formula & space group & case & method & remark & result & lab value \\
\hline
ZrPtSi & No. 216 & (110)-oriented surface, 8.6 Å film & PET-OMAD-S (machine-learned potential) & - & surface energy 2.08 J/m² & - \\
GeSiCSn & No. 160 & - & PBEsol & - & density of states within about 0.4 eV of the Fermi level 0.225 states/eV per atom & - \\
t-Te & - & (10$\bar{1}$1)-oriented surface, 11.6 Å film & HSE06+D3(BJ) & - & work function 4.73 eV & Te (P3121): work function = 4.7 eV (polycrystal, preferred literature value) \\
InSc$_4$GaN$_6$ & No. 65 & - & HSEsol & - & calculated band gap 1.44 eV & - \\
Ga3AlO6 & Cm & Pb substituting for Ga (site 2 of 3), 1 in 9 & RPBE & doubtful: it includes the strain energy of another functional's geometry & substitution energy 3.84 eV & - \\
Fe$_4$Co & No. 12 & (100)-oriented surface, 10.4 Å film & r2SCAN & doubtful & calculated band gap 0.00 eV & - \\
ThPd2Si2 & - & (100) film, about 10 Å thick & LDA & - & work function 4.37 eV & - \\
GeCrTe$_3$ & - & freestanding sheet & PBE & - & largest spin moment on one atom 2.792 μB & - \\